Simulation summary

cubic Cu2NiPb (Fm-3m) | PBEsol | lowest q = 0 optical phonon frequency ν_opt (minus sign if imaginary): 113.0 cm-1
tetragonal MgZnO2 (P-4m2), under biaxial strain of -3% in the (001) plane, other dimensions fixed | LDA | lowest q = 0 optical phonon frequency ν_opt (minus sign if imaginary): 168.2 cm-1 | relative permittivity εr (electronic contribution, averaged over directions): 3.630 | isotropically averaged refractive index n(λ → ∞): 1.905 | birefringence Δn (ne − no): -0.029
tetragonal MnAu2 (I4/mmm), at 15 GPa | CHGNet 0.3.0 (machine-learned potential) | lowest q = 0 optical phonon frequency ν_opt (minus sign if imaginary): 109.1 cm-1
Na2HgO2 (I4/mmm), +2.4% biaxial strain in the (001) plane, other dimensions held | PBE | lowest q = 0 optical phonon frequency ν_opt (minus sign if imaginary): 102.0 cm-1 | relative permittivity εr (electronic contribution, averaged over directions): 3.518 | isotropically averaged refractive index n(λ → ∞): 1.876
triclinic tungsten triselenide (P-1) | PBEsol | lowest q = 0 optical phonon frequency ν_opt (minus sign if imaginary): 34.76 cm-1
NbSSe, nanosheet | r2SCAN | lowest q = 0 optical phonon frequency ν_opt (minus sign if imaginary): 159.0 cm-1
hexagonal WSeTe (P6_3mc), under biaxial strain of -1.5% in the (0001) plane | PBE+D3(BJ) | lowest q = 0 optical phonon frequency ν_opt (minus sign if imaginary): 28.34 cm-1 | relative permittivity εr (electronic contribution, averaged over directions): 15.24
tetragonal Ba2TaSnO6 (P4/mmm) | MACE-MPA-0 (machine-learned potential) | lowest q = 0 optical phonon frequency ν_opt (minus sign if imaginary): -112.3 cm-1
ferroelectric LiTaO3 (R3c) | PET-MAD-S 1.6+D3(BJ) (machine-learned potential) | lowest q = 0 optical phonon frequency ν_opt (minus sign if imaginary): 146.4 cm-1
tetragonal SnCSi6 (P-42m) | SevenNet-l3i5 (machine-learned potential) | lowest q = 0 optical phonon frequency ν_opt (minus sign if imaginary): 90.39 cm-1
tetragonal InAlP2 (P-4m2), +1% axial strain in the [110] direction | PBE | lowest q = 0 optical phonon frequency ν_opt (minus sign if imaginary): 101.7 cm-1
AlB2-type hafnium diboride, -1.5% axial strain in the [0001] direction | PBEsol | lowest q = 0 optical phonon frequency ν_opt (minus sign if imaginary): 462.0 cm-1
L10 TiGa, -1.2% axial strain in the [001] direction | PBEsol | lowest q = 0 optical phonon frequency ν_opt (minus sign if imaginary): 204.0 cm-1
Y2Sc4InN7 (R3m) | PET-MAD-S 1.6 (machine-learned potential) | lowest q = 0 optical phonon frequency ν_opt (minus sign if imaginary): 76.60 cm-1
cubic sodium monoxide (Pn-3m), lattice parameters set to Ag2O values | PET-OMat-S (machine-learned potential) | lowest q = 0 optical phonon frequency ν_opt (minus sign if imaginary): -117.4 cm-1
cubic Cd3ZnS4 (P-43m), under biaxial strain of +1% in the (001) plane, other dimensions fixed | PET-OMat-S (machine-learned potential) | lowest q = 0 optical phonon frequency ν_opt (minus sign if imaginary): 57.80 cm-1